Within SevenNet-l3i5 (machine-learned potential), the point defect W_Co (12-fold site) in intermetallic Co2Al5 in P63/mmc, #194 (1 in 8) is found to have a substitution energy E_sub of 1.26 eV.

Within vdW-DF-cx, a free-standing 2D crystal of NbMoSe3Te in Pmn21, #31 (1 layer) is found to have a calculated E_gap of 0.00 eV.

intermetallic YSc3Ni4 in R-3m, #166 was studied in PET-OMat-S (machine-learned potential), where its elastic constant C44 equals 40.27 GPa, its ν (Hill average) equals 0.339, its vL (polycrystal) equals 4.849 km/s, its polycrystalline shear wave velocity equals 2.394 km/s and its θD from the mean sound velocity equals 312.4 K.

Within HSE, the vanadium tin platinum selenide VSnPt2Se8 in C2/m, #12 (remark: doubtful: differences from other cells or methods may come from unequal k-meshes, smearings or other settings) is found to have a spin polarization near EF of 10.93 %.

The point defect K_Sr (site 3 of 3) in delta-strontium metasilicate (1 in 6) was studied in GGA-PBEsol, where its substitution energy E_sub equals 4.75 eV.

Al2AsSb in Pmc21 was studied in GGA-PBEsol, where its vL (polycrystal) equals 5.113 km/s, its polycrystalline shear wave velocity equals 2.833 km/s and its θD from the mean sound velocity equals 317.3 K.

Within GGA-PBEsol, Ir5ZnAl4 in P4/mmm is found to have a bulk modulus B0 of 245 GPa.

an intermetallic LuIrSn(10-10) slab in P-62m, #189 (6.4 Å film) was studied in GGA-PBEsol, where its calculated E_gap equals 0.00 eV.

The point defect Cd_Ca in calcium hafnium nitride CaHfN2 in R-3m, #166 (1 in 16) was studied in r²SCAN, where its substitution energy E_sub equals 3.21 eV.

Within HSE, a neutral Bi vacancy in SrCuBiS3 in Cmcm (36-atom cell, from the pure elements) (remark: doubtful: it includes the strain energy of another functional's geometry) is found to have a formation energy E_f of 3.57 eV.

an intermetallic YIr4Ga6(001) slab in I-42m, #121 (4.6 Å film) was studied in r2SCAN+SOC (remark: doubtful: it includes the strain energy of another functional's geometry), where its γ_surf equals 1.75 J/m².

Within GGA-PBEsol, an ordered In0.5Al0.5P0.5As0.5(010) slab in Pmm2, #25 (10.2 Å film) is found to have a γ_surf of 0.76 J/m².

the strontium magnesium iridium germanide SrMgIrGe2 in I-4m2, #119 was studied in r²SCAN, where its a equals 4.234 angstrom and its c equals 11.26 angstrom.

The (010) facet of scandium platinum selenide Sc6PtSe5 in C2/m, #12 (5.7 Å film) was studied in HSE (remark: doubtful: it includes the strain energy of another functional's geometry), where its γ_surf equals 0.81 J/m².

intermetallic Mg5PdCu4 in P4/mmm, #123 was studied in GGA-PBEsol, where its formation energy from the elements equals -0.19 eV/atom.

ordered Cd0.5Hg0.5Te in P21/c, #14 was studied in HSE06+D3(BJ), where its calculated widest band gap in the vicinity of the Fermi level equals 1.333 eV and its calculated occupied-unoccupied gap equals 1.333 eV.

A sheet of PdF4 in Cmce (1 layer) was studied in rVV10, where its cleaving energy equals 0.32 J/m².

the zirconium gallium selenide Zr3GaSe in Cmcm, #63 was studied in HSE12s, where its average volume per atom equals 21.0 Å³ per atom.

Within HSE, the (010) surface of TaW2Mo in Immm (8.9 Å film) is found to have an electronic DOS in a window of about ±0.2 eV centered on the Fermi energy of 0.513 states/eV per atom.

The (001) surface of Mg2Pd2Ga3 in C2/m (12.4 Å film) was studied in MACE-MPA-0 (machine-learned potential), where its γ_surf equals 1.04 J/m².

The point defect Se_S (next to 2 Au) in lanthanum gold sulfide LaAuS2 in Pc, #7 (1 in 16) was studied in PET-OMat-S (machine-learned potential), where its substitution energy E_sub equals 0.30 eV.

The neutral point defect H_i in intermetallic Y7Pt3 in P63mc, #186 (40-atom cell) was studied in r²SCAN, where its maximum host-atom displacement Δr_max equals 0.242 angstrom.

A slab model of the (100) surface of intermetallic CaPd4In2 (about 8 Å thick (on the ordered crystal's own axes)) was studied in EV93 (remark: doubtful), where its electronic DOS in a window of about ±0.2 eV centered on the Fermi energy equals 0.471 states/eV per atom.

an ordered Cd0.2Zn0.8Te(010) slab in Cm, #8 (6.5 Å film) was studied in vdW-DF-cx, where its ionization potential (IP) equals 5.31 eV.